rhombohedral Na2AgSbBr6 (R3, #146), substitutional sulfur impurity at the bromine site (S_Br) (site 1 of 2), 1 out of 24 by DFT (r2SCAN) (remark: doubtful) → energy of substitution 1.77 eV
monoclinic Hf6Fe5Rh (C2/m, #12), substitutional zirconium impurity at the hafnium site (Zr_Hf) (next to 6 Fe, 6 Hf and 2 Rh), 1 out of 12 by DFT (PBEsol) → energy of substitution 0.21 eV
orthorhombic Cd2Zn3O5 (Imm2, #44), substitutional aluminum impurity at the zinc site (Al_Zn) (site 1 of 2), 1 out of 9 by N12 (remark: doubtful: it includes the strain energy of another functional's geometry) → energy of substitution -3.29 eV
tetragonal Cu2ZnSnSe4 (I-42m, #121), substitutional arsenic impurity at the copper site (As_Cu), 1 out of 10 by r2SCAN+SOC (remark: doubtful) → energy of substitution 2.90 eV
hexagonal HfZrCS (P-6m2, #187), substitutional germanium impurity at the carbon site (Ge_C), 1 out of 8 by DFT (r2SCAN) → energy of substitution 2.73 eV
trigonal Mg3HgZn2Te6 (P3m1, #156), substitutional thallium impurity at the mercury site (Tl_Hg), 1 out of 4 by hybrid DFT (HSE06) (remark: doubtful: it includes the strain energy of another functional's geometry) → energy of substitution 0.82 eV
galena (PbS), substitutional rhodium impurity at the lead site (Rh_Pb), 1 out of 16 by AM05 (remark: doubtful: it includes the strain energy of another functional's geometry) → energy of substitution 2.39 eV
hexagonal Ta2WMoS8 (P-6m2, #187), substitutional antimony impurity at the tungsten site (Sb_W), 1 out of 4 by MS1 (remark: doubtful: it includes the strain energy of another functional's geometry) → energy of substitution 4.70 eV